{"compound": "PdLaSi", "space_group": "No. 198", "method": "SCAN+rVV10", "density of states within about 0.4 eV of the Fermi level [states/eV per atom]": 0.504}